Computed values

DFT-r2SCAN run on Zr4BN2 (Cmcm), (130) surface, ending in ZrB over 2 Zr finished: γ_surf = 1.89 J m-2
DFT-HSE06 run on SrZrO3 (Pnma), (010) face, outermost layer SrO, subsurface O, from the bulk band edges finished: E_vac − E_CBM = -0.25 eV
r2SCAN with HSE06 band edges run on double perovskite Ba2YTaO6 (Fm-3m), Mg dopant on an Y site (remark: The perfect crystal gains by a distortion that a defect or a carrier set off in another calculation, so it is probably unstable at 0 K, and these numbers are for the undistorted form) finished: unpaired electron count at charge +2 = 1, unpaired electron count at charge +1 = 0.00, unpaired electron count at charge -1 = 0.00
DFT-r2SCAN run on BaSr3Ti4O12 (P4/mmm), neutral vacancy on the Ba sublattice, μ_Ba at the Ba-rich limit finished: unrelaxed formation energy E_f = 10.09 eV
DFT-r2SCAN run on eta2-CuAl (C2/m), dilute Sn solute (remark: it replaces Al) finished: ΔH_soln (at solute saturation) = 0.72 eV, ΔV on adding the solute = 7.4 Å³ per solute atom
DFT-HSE06 run on HfZrO4 (Pc), W-F pair (W_Hf–F_O), ordered alloy structure finished: μ_spin(q = +3) = 0 μ_B, μ_spin(q = +2) = 1 μ_B, μ_spin(q = +1) = 2 μ_B, μ_spin(q = 0) = 3 μ_B, μ_spin(q = -1) = 2 μ_B
r2SCAN+rVV10 run on Sb(SeO3)2 (R3) finished: single-layer strain on separation from the parent crystal = -0.4 %, center-to-center distance between adjacent layers in the bulk = 6.24 Å, minimum interatomic separation between neighbouring layers = 3.35 Å
DFT-r2SCAN run on Ba7Ir6O19 (C2/m), (001) surface, ending in Ba over O finished: shift of the outer Ba atoms toward the vacuum, relative to the slab midplane = -0.25 Å
DFT-r2SCAN run on Ba2Fe2N3 (Cmce), (100) surface, ending in half a plane of Ba over Fe2N3 finished: mean in-plane tensile surface stress = 0.1 N/m
DFT-HSE06 run on YWN3 (P21/m), N on W's site finished: (3+/1+) transition level above the valence band = 1.06 eV, (3+/1+) transition level below the conduction band = 1.33 eV, (1+/1-) transition level above the valence band = 1.10 eV, (1+/1-) transition level below the conduction band = 1.29 eV
r2SCAN+rVV10 with HSE06 band edges run on Cu2MoSe4 (P-42m), interstitial Mo, in the growth that favours it most finished: E_form at the VBM (q = +3) = 3.29 eV, E_form at the VBM (q = +2) = 3.05 eV, E_form at the VBM (q = +1) = 3.22 eV, E_form at the VBM (q = 0) = 4.04 eV, E_form at the VBM (q = -1) = 5.61 eV, E_form at the VBM (q = -2) = 7.43 eV
r2SCAN+rVV10 run on Ba2TeSe (R-3m), (10-14) surface, ending in Ba2TeSe over Ba2TeSe finished: shift of the outer Ba atoms toward the vacuum, relative to the slab midplane = -0.07 Å, shift of the outer Se atoms toward the vacuum, relative to the slab midplane = -0.09 Å, shift of the outer Te atoms toward the vacuum, relative to the slab midplane = 0.08 Å
r2SCAN+rVV10 run on TaNb2Te6 (C2/m) finished: monolayer thickness excluding van der Waals radii = 3.81 Å, single-layer strain on separation from the parent crystal = 0.0 %, center-to-center distance between adjacent layers in the bulk = 6.88 Å, minimum interatomic separation between neighbouring layers = 3.84 Å
DFT-HSE06 run on pseudowollastonite-type BaGeO3, Ge self-interstitial (remark: further charges may be stable) finished: (0/2-) transition level above the valence band = 4.67 eV, (0/2-) transition level below the conduction band = 0.74 eV, (2-/3-) triple acceptor level above the valence band = 4.75 eV, (2-/3-) triple acceptor level below the conduction band = 0.67 eV
r2SCAN+rVV10 run on Hg3Se2Cl2 (I213), small electron polaron (remark: no self-trapped carrier was found) finished: E_ST = 0.00 eV
r2SCAN with HSE06 band edges run on barytocalcite BaCa(CO3)2, K dopant on a Ba site, optimal growth conditions for forming the defect (remark: further charges may be stable) finished: E_form at the VBM (q = 0) = 0.72 eV, E_form at the VBM (q = -1) = 2.19 eV
DD-RSH-CAM run on AgCuCdSiS4 (I-4), vacancy on the Ag sublattice finished: (0/1-) acceptor level above the valence band = 0.15 eV, (0/1-) acceptor level below the conduction band = 2.57 eV
r2SCAN+rVV10 with HSE06 band edges run on MgCd4Te5 (I-4m2), Li dopant on a Mg site, optimal growth conditions for forming the defect finished: midgap formation energy = 0.22 eV
DFT-r2SCAN run on Mn2CoSn (Imm2), neutral Sn vacancy, Sn-rich (remark: ends as Co on Sn's site beside a vacancy of Co) finished: E_f = 1.12 eV
r2SCAN with HSE06 band edges run on langasite-type Ca3Al3NbSi2O14, Ti dopant on an Al site finished: unpaired electron count at charge +1 = 0.00, unpaired electron count at charge 0 = 1
DFT-r2SCAN run on PaPt5 (F-43m), (110) face, outermost layer half a plane of Pt, subsurface PaPt3 finished: mean in-plane tensile surface stress = 2.1 N/m
r2SCAN+rVV10 run on Mo0.95Pt0.05S2 (R3m), random solid solution finished: V/N = 18.2 Å3/atom
r2SCAN with HSE06 band edges run on BaBiSbO6 (P-31c), N dopant on an O site finished: (0/1-) acceptor level above the valence band = 2.41 eV, (0/1-) acceptor level below the conduction band = 0.95 eV
r2SCAN+rVV10 run on Bi8Te3 (R-3m), (10-11) face, outermost layer Te, subsurface Bi, Bi and Bi finished: γ_surf = 0.56 J m-2
r2SCAN+rVV10 run on Ag2VF8 (C2/m) finished: net magnetization = 0.09 Bohr magnetons per atom
r2SCAN with HSE06 band edges run on Cu2CdGeSeS3 (Cm), vacancy on the Cd sublattice, optimal growth conditions for forming the defect (remark: further charges may be stable) finished: midgap formation energy = 1.06 eV
r2SCAN+rVV10 with HSE06 band edges run on AgP15 (P-1), Se dopant on a P site, 2i site at (0.37, 0.55, 0.63) finished: luminescence band width at room temperature for capture of a hole by the defect with charge 0 = 0.38 eV
r2SCAN+rVV10 with HSE06 band edges run on Tl3Cu3Ta2S8 (C2), Mn dopant on a Ta site (remark: further charges may be stable) finished: (2-/3-) triple acceptor level above the valence band = 1.74 eV, (2-/3-) triple acceptor level below the conduction band = 0.88 eV
DFT-r2SCAN run on MgTi5O10 (P21/m), (001) face, outermost layer 2 O, subsurface MgO finished: γ_surf = 0.86 J m-2
r2SCAN with HSE06 band edges run on Ge2ON2 (Cmc21), Ge on the N site finished: (0/1-) acceptor level above the valence band = 2.39 eV, (0/1-) acceptor level below the conduction band = 2.04 eV
r2SCAN with HSE06 band edges run on AgBiSCl2 (Cmcm), Sm dopant on a Bi site finished: unpaired electron count excluding 4f shells at charge +1 = 1, unpaired electron count excluding 4f shells at charge 0 = 0.00
r2SCAN with HSE06 band edges run on Ba4Hf3O10 (I4/mmm), Cl dopant on an O site, on the 4e position, fractional coordinates 0, 0, 0.21 finished: (1+/0) donor level above the valence band = 5.18 eV, (1+/0) donor level below the conduction band = 0.01 eV